Simulation summary

At the DD-RSH-CAM level, the Ag_i defect in ordered Ga0.5Al0.5Sb (P-4m2) (alloy with an ordered atomic arrangement) (remark: the guest may have taken a host atom's site) shows a distance from the Ag atom to its nearest neighbour, Ga (charge -1) of 2.58 Å.